First-principles data

[PET-OMAD-S (machine-learned potential)] AgCuHgSiSe4 [I-4, tetragonal]: VRH shear modulus G = 19.67 GPa, Young's modulus (Voigt–Reuss–Hill average) = 53.30 GPa, second-order elastic constant C11 = 79.43 GPa, second-order elastic constant C12 = 55.81 GPa, second-order elastic constant C13 = 52.06 GPa, second-order elastic constant C33 = 73.46 GPa
[MACE-MPA-0+D3(BJ) (machine-learned potential)] Li2GeO3 [Cc, monoclinic]: VRH shear modulus G = 38.81 GPa, Young's modulus (Voigt–Reuss–Hill average) = 99.95 GPa, Poisson's ratio from the Hill-averaged bulk and shear moduli = 0.288, polycrystalline longitudinal sound velocity = 6.122 km/s, transverse elastic wave velocity in the polycrystal = 3.342 km/s, ΘD (elastic) = 503.4 K
[PET-OMat-S (machine-learned potential)] CaAgLaGa [F-43m, cubic]: VRH shear modulus G = 21.58 GPa, Young's modulus (Voigt–Reuss–Hill average) = 56.00 GPa, second-order elastic constant C11 = 65.37 GPa, second-order elastic constant C12 = 36.34 GPa, second-order elastic constant C44 = 28.16 GPa, Poisson's ratio from the Hill-averaged bulk and shear moduli = 0.297
[MACE-MPA-0 (machine-learned potential)] ScAgPdIn [F-43m, cubic]: VRH shear modulus G = 27.28 GPa, Young's modulus (Voigt–Reuss–Hill average) = 74.34 GPa, second-order elastic constant C11 = 148.4 GPa, second-order elastic constant C12 = 37.86 GPa, second-order elastic constant C13 = 84.32 GPa, second-order elastic constant C33 = 102.2 GPa
[PET-MAD-S 1.6 (machine-learned potential)] Zn6SeTe5 [Pmm2]: VRH shear modulus G = 24.58 GPa, Young's modulus (Voigt–Reuss–Hill average) = 63.10 GPa, Poisson's ratio from the Hill-averaged bulk and shear moduli = 0.284, polycrystalline longitudinal sound velocity = 3.820 km/s, transverse elastic wave velocity in the polycrystal = 2.099 km/s, ΘD (elastic) = 230.7 K
[PET-OMat-S (machine-learned potential)] IrRhCu2 [P4mm, tetragonal]: VRH shear modulus G = 92.84 GPa, Young's modulus (Voigt–Reuss–Hill average) = 240.2 GPa, second-order elastic constant C11 = 338.7 GPa, second-order elastic constant C12 = 115.8 GPa, second-order elastic constant C13 = 157.4 GPa, second-order elastic constant C33 = 226.0 GPa
[SevenNet-0 (machine-learned potential)] Ba3InO [Pm-3m, cubic]: VRH shear modulus G = 15.17 GPa, Young's modulus (Voigt–Reuss–Hill average) = 40.62 GPa, second-order elastic constant C11 = 61.75 GPa, second-order elastic constant C12 = 32.19 GPa, second-order elastic constant C44 = 15.43 GPa, Poisson's ratio from the Hill-averaged bulk and shear moduli = 0.339
[PET-OMAD-S (machine-learned potential)] ordered In0.4Ga0.6P [R3m, rhombohedral]: VRH shear modulus G = 36.47 GPa, Young's modulus (Voigt–Reuss–Hill average) = 93.48 GPa, second-order elastic constant C11 = 125.3 GPa, second-order elastic constant C12 = 46.14 GPa, second-order elastic constant C13 = 39.03 GPa, second-order elastic constant C33 = 143.0 GPa
[MACE-MPA-0 (machine-learned potential)] ZnSc2SnN4 [I-4, tetragonal]: VRH shear modulus G = 41.60 GPa, Young's modulus (Voigt–Reuss–Hill average) = 112.3 GPa, second-order elastic constant C11 = 153.5 GPa, second-order elastic constant C12 = 102.4 GPa, second-order elastic constant C13 = 109.7 GPa, second-order elastic constant C33 = 182.2 GPa
[SevenNet-l3i5 (machine-learned potential)] ordered SrSb2.5As0.5 [Cm, monoclinic]: VRH shear modulus G = 10.13 GPa, Young's modulus (Voigt–Reuss–Hill average) = 27.41 GPa, max. Γ phonon freq. (computed cell) = 162.9 cm^-1, E_mix (ref. SrSb3 and SrAs3, both C2/m) = 14.30 meV/atom, Poisson's ratio from the Hill-averaged bulk and shear moduli = 0.352, polycrystalline longitudinal sound velocity = 2.881 km/s
[PET-MAD-S 1.6 (machine-learned potential)] Al3GaN3P [Cm, monoclinic]: VRH shear modulus G = 88.34 GPa, Young's modulus (Voigt–Reuss–Hill average) = 223.3 GPa, max. Γ phonon freq. (computed cell) = 678.7 cm^-1, E_mix (ref. Ga4N3P and Al4N3P, both Cm) = 4.863 meV/atom, Poisson's ratio from the Hill-averaged bulk and shear moduli = 0.264, hardness (Vickers, empirical estimate) = 13.34 GPa
[PET-OMAD-S (machine-learned potential)] CsZnAs [P4/nmm, tetragonal]: VRH shear modulus G = 19.99 GPa, Young's modulus (Voigt–Reuss–Hill average) = 47.64 GPa, second-order elastic constant C11 = 55.68 GPa, second-order elastic constant C12 = 13.95 GPa, second-order elastic constant C13 = 16.51 GPa, second-order elastic constant C33 = 32.57 GPa
[SOGGA11] K2NaAuO [P4/mmm, tetragonal]: VRH shear modulus G = 9.50 GPa, Young's modulus (Voigt–Reuss–Hill average) = 23.55 GPa, second-order elastic constant C11 = 24.50 GPa, second-order elastic constant C12 = 8.49 GPa, second-order elastic constant C13 = 9.45 GPa
[MACE-MPA-0 (machine-learned potential)] Sr4CdO5 [I4/mmm]: VRH shear modulus G = 56.08 GPa, Young's modulus (Voigt–Reuss–Hill average) = 138.8 GPa, second-order elastic constant C11 = 154.6 GPa, second-order elastic constant C12 = 52.53 GPa, second-order elastic constant C13 = 51.83 GPa, second-order elastic constant C33 = 171.5 GPa
[PET-OMat-S (machine-learned potential)] MgBeZn2S4 [R3m, rhombohedral]: VRH shear modulus G = 31.42 GPa, Young's modulus (Voigt–Reuss–Hill average) = 81.70 GPa, second-order elastic constant C11 = 113.2 GPa, second-order elastic constant C12 = 45.47 GPa, second-order elastic constant C13 = 39.40 GPa, second-order elastic constant C33 = 139.3 GPa
[PET-MAD-S 1.6 (machine-learned potential)] RbKBi2F8 [C2/m]: VRH shear modulus G = 23.18 GPa, Young's modulus (Voigt–Reuss–Hill average) = 60.14 GPa, Poisson's ratio from the Hill-averaged bulk and shear moduli = 0.297, polycrystalline longitudinal sound velocity = 3.849 km/s, transverse elastic wave velocity in the polycrystal = 2.067 km/s, ΘD (elastic) = 263.6 K
[rVV10] MgBiSbF12 [P1, triclinic]: VRH shear modulus G = 16.72 GPa, Young's modulus (Voigt–Reuss–Hill average) = 40.58 GPa, max. Γ phonon freq. (computed cell) = 637.4 cm^-1, E_mix (ref. MgBi2F12 and MgSb2F12, both P-1) = 0.557 meV/atom, Poisson's ratio from the Hill-averaged bulk and shear moduli = 0.213
[PET-MAD-S 1.6 (machine-learned potential)] TaP4 [C2/c, monoclinic]: VRH shear modulus G = 86.74 GPa, Young's modulus (Voigt–Reuss–Hill average) = 212.7 GPa, Poisson's ratio from the Hill-averaged bulk and shear moduli = 0.226, polycrystalline longitudinal sound velocity = 6.448 km/s, transverse elastic wave velocity in the polycrystal = 3.836 km/s, ΘD (elastic) = 490.1 K
[PET-MAD-S 1.6 (machine-learned potential)] ordered Rb0.5K0.5AgSe [P4mm, tetragonal]: VRH shear modulus G = 13.46 GPa, Young's modulus (Voigt–Reuss–Hill average) = 34.74 GPa, second-order elastic constant C11 = 51.99 GPa, second-order elastic constant C12 = 11.74 GPa, second-order elastic constant C13 = 20.45 GPa, second-order elastic constant C33 = 40.09 GPa
[LDA] ordered PbSe0.5S0.25Te0.25 [Cmmm, orthorhombic]: VRH shear modulus G = 33.43 GPa, Young's modulus (Voigt–Reuss–Hill average) = 84.04 GPa, max. Γ phonon freq. (computed cell) = 172.3 cm^-1, Poisson's ratio from the Hill-averaged bulk and shear moduli = 0.257, polycrystalline longitudinal sound velocity = 3.439 km/s, transverse elastic wave velocity in the polycrystal = 1.967 km/s
[MACE-MPA-0 (machine-learned potential)] VMoAs2 [P-3m1, trigonal]: VRH shear modulus G = 111.8 GPa, Young's modulus (Voigt–Reuss–Hill average) = 274.6 GPa, second-order elastic constant C11 = 246.2 GPa, second-order elastic constant C12 = 87.66 GPa, second-order elastic constant C13 = 130.9 GPa, second-order elastic constant C33 = 377.0 GPa
[PET-MAD-S 1.6 (machine-learned potential)] SrCu2 [I41/amd]: VRH shear modulus G = 23.61 GPa, Young's modulus (Voigt–Reuss–Hill average) = 62.02 GPa, second-order elastic constant C11 = 82.79 GPa, second-order elastic constant C12 = 35.04 GPa, second-order elastic constant C13 = 42.95 GPa, second-order elastic constant C33 = 94.31 GPa
[PET-OMAD-S (machine-learned potential)] MnSi [Pm-3m, cubic]: VRH shear modulus G = 99.64 GPa, Young's modulus (Voigt–Reuss–Hill average) = 261.7 GPa, second-order elastic constant C11 = 318.5 GPa, second-order elastic constant C12 = 190.9 GPa, second-order elastic constant C44 = 134.3 GPa, Poisson's ratio from the Hill-averaged bulk and shear moduli = 0.313
[PBEsol] ordered Ge0.25Si0.75 [Fmm2, orthorhombic]: VRH shear modulus G = 43.52 GPa, Young's modulus (Voigt–Reuss–Hill average) = 110.5 GPa, Poisson's ratio from the Hill-averaged bulk and shear moduli = 0.269, hardness (Vickers, empirical estimate) = 6.572 GPa, polycrystalline longitudinal sound velocity = 6.794 km/s, transverse elastic wave velocity in the polycrystal = 3.818 km/s
[PET-OMat-S (machine-learned potential)] ZrNbCN [Pmma, orthorhombic]: VRH shear modulus G = 132.4 GPa, Young's modulus (Voigt–Reuss–Hill average) = 336.2 GPa, Poisson's ratio from the Hill-averaged bulk and shear moduli = 0.269, polycrystalline longitudinal sound velocity = 7.530 km/s, transverse elastic wave velocity in the polycrystal = 4.232 km/s, ΘD (elastic) = 615.8 K
[PET-MAD-S 1.6 (machine-learned potential)] ordered Sn0.75Ge0.25S2 [P1, triclinic]: VRH shear modulus G = 6.98 GPa, Young's modulus (Voigt–Reuss–Hill average) = 17.67 GPa, max. Γ phonon freq. (computed cell) = 412.7 cm^-1, E_mix (ref. SnS2 and GeS2, both P21) = -6.736 meV/atom, Poisson's ratio from the Hill-averaged bulk and shear moduli = 0.266, polycrystalline longitudinal sound velocity = 2.552 km/s
[PBEsol] ordered Ca2Si0.5Ge0.5 [R-3m, rhombohedral]: VRH shear modulus G = 25.18 GPa, Young's modulus (Voigt–Reuss–Hill average) = 61.96 GPa, second-order elastic constant C11 = 70.06 GPa, second-order elastic constant C12 = 19.91 GPa, second-order elastic constant C13 = 24.75 GPa
[PBEsol] K2CaMgF6 [Fm-3m, cubic]: VRH shear modulus G = 32.14 GPa, Young's modulus (Voigt–Reuss–Hill average) = 82.17 GPa, second-order elastic constant C11 = 128.7 GPa, second-order elastic constant C12 = 28.22 GPa, second-order elastic constant C44 = 23.64 GPa
[PET-OMat-S (machine-learned potential)] Ti3Zn2Al [P4/mmm, tetragonal]: VRH shear modulus G = 48.41 GPa, Young's modulus (Voigt–Reuss–Hill average) = 125.7 GPa, second-order elastic constant C11 = 137.6 GPa, second-order elastic constant C12 = 84.44 GPa, second-order elastic constant C13 = 88.04 GPa, second-order elastic constant C33 = 139.5 GPa
[PET-MAD-S 1.6 (machine-learned potential)] FrKBrCl [P2/m, monoclinic]: VRH shear modulus G = 6.49 GPa, Young's modulus (Voigt–Reuss–Hill average) = 16.85 GPa, max. Γ phonon freq. (computed cell) = 129.8 cm^-1, E_mix (ref. FrKCl2 and FrKBr2, both R-3m) = 7.922 meV/atom, Poisson's ratio from the Hill-averaged bulk and shear moduli = 0.298, polycrystalline longitudinal sound velocity = 2.430 km/s
[r2SCAN] wurtzite MgS [P63mc, hexagonal], wurtzite starting geometry: VRH shear modulus G = 21.16 GPa, Young's modulus (Voigt–Reuss–Hill average) = 56.89 GPa, total energy with respect to the P42/mnm structure = -28.61 meV/atom, Poisson's ratio from the Hill-averaged bulk and shear moduli = 0.344, polycrystalline longitudinal sound velocity = 6.556 km/s
[PET-OMat-S (machine-learned potential)] CrNiIrPt [Pmmm]: VRH shear modulus G = 120.5 GPa, Young's modulus (Voigt–Reuss–Hill average) = 305.8 GPa, Poisson's ratio from the Hill-averaged bulk and shear moduli = 0.269, polycrystalline longitudinal sound velocity = 4.969 km/s, transverse elastic wave velocity in the polycrystal = 2.794 km/s, ΘD (elastic) = 389.8 K